Simulation summary

[HSE] wurtzite gallium nitride, Ge_Ga–Ca_Ga center, charge +1, spin 1/2, about C1 symmetry, nucleus: N with 4 Ga at 1.92 to 1.96 Å, 2.88 Å from the atom with the most spin: integrated p spin density inside the atomic PAW sphere = 0.045 electrons
[HSE] alpha-Al2O3 (R-3c), Mg on Al's site next to Y on Al's site, charge 0, spin 1/2, about C1 symmetry, nucleus: O with 3 Al at 1.87 to 1.97 Å and 1 Mg at 2.30 Å, with the most spin: integrated p spin density inside the atomic PAW sphere = 0.512 electrons
[HSE] HZO (Pc, No. 7), Si_Hf–La_Hf center, polar orthorhombic phase, Hf and Zr in alternate (001) planes, charge 0, spin 1/2, about C1 symmetry, nucleus: O with 1 O at 2.09 Å, 1 Hf at 2.14 Å and 2 Zr at 2.17 to 2.26 Å, with the most spin (remark: a lower, rearranged state exists): integrated p spin density inside the atomic PAW sphere = 0.533 electrons
[HSE] hafnon (hafnium silicate), Y_Hf–Si_Hf center, charge -2, spin 1/2, about C1 symmetry, nucleus: O with 2 Si at 1.65 to 1.75 Å and 1 Hf at 2.31 Å, 1.75 Å from the atom with the most spin: integrated p spin density inside the atomic PAW sphere = 0.032 electrons
[HSE] monoclinic hafnium oxide, Nb_Hf–La_Hf center, charge +1, spin 1/2, about C1 symmetry, nucleus: O with 1 O at 2.09 Å and 4 Hf at 2.20 to 2.50 Å, with the most spin: integrated p spin density inside the atomic PAW sphere = 0.407 electrons